Within transition-state theory on r2SCAN+rVV10, the reaction [C4H9S]* + MoCp2H2 → H* + [C4H9S]MoH(C5H5)2 (MoCp2H2 = bis(cyclopentadienyl)dihydridomolybdenum) at a full inhibitor layer of butanethiol (bound by BuSH → C4H9S* + ½ H2; 5.9 per nm²) on clean molybdenum (110) surface (10 Pa gas pressure, 1.54 nm² cell) (remark: not checked against measurements; a higher saddle may lie on the way; from a constrained structure, not a true saddle; other bonds change too; the top may be a constrained point on the way into the layer; with estimated vibrations) is found to have a log10 of the net rate per site in s⁻¹, ignoring competing reactions (150 °C) of -57.1, a log10 of the net rate per site in s⁻¹, ignoring competing reactions (250 °C) of -46.4 and a log10 of the net rate per site in s⁻¹, ignoring competing reactions (350 °C) of -39.1.
Within r2SCAN, a Ga–As defect pair (Gaᵢ–As_N) in α-gallium mononitride (q = +1) (remark: such values missed their lab check, which had only other elements) is found to have an initial-state Ga 2p binding-energy shift from the perfect crystal (mean over 2 atoms 3.7 Å from the defect's centre) of 0.33 eV.
A C atom (in C8H12HfNO2; bonded to H, 2 C and Hf; one of 5 alike) of the adsorbed product of the step O-Hf(C5H5)(NMe2)2* + HCOOH → O-Hf(C5H5)(NMe2)(O2CH)* + HNMe2 (earlier: HfCp(NMe2)3 binds at O-H and loses NMe2 as HNMe2) on α-cristobalite SiO₂ (101) with silanol number α_OH = 4.9 nm⁻² (single silanols) (surface coverage 0.61 nm⁻²) was studied in PBEsol ΔSCF on r2SCAN+rVV10 geometries (remark: not checked against measurements; the product may have lower forms), where its core-level C 1s binding-energy shift (relative to C bonded to H, 2 C and Hf in gaseous HfCp(NMe2)3) equals 0.38 eV.
A H–P defect pair (Hᵢ–P_Si) in hafnon (hafnium(IV) silicate) (ground-state configuration in each charge state) was studied in DD-r2SCAN (remark: not checked against measurements), where its relaxation volume (charge 0) equals -0.1 Å³, its slope of the formation energy with tensile biaxial strain in the (001) plane (charge 0) equals 18 meV/%, its slope of the formation energy with tensile strain under uniaxial stress along [100] (charge 0, minimum over orientations) equals -3 meV/% and its slope of the formation energy with tensile strain under uniaxial stress along [100] (charge 0, maximum over orientations) equals 20 meV/%.